Simulation summary

At the r2SCAN+U, with HSE06's ε∞ level, AlVO3 (R-3) shows a maximum phonon frequency ω$_{max}$ at Γ (with NAC) of 821 cm-1 and a maximum refractive index n over all polarization directions of 2.11. According to r2SCAN+U, with HSE06's ε∞, Ba2NiWO6 (Fm-3m) has a maximum phonon frequency ω$_{max}$ at Γ (with NAC) of 814 cm-1.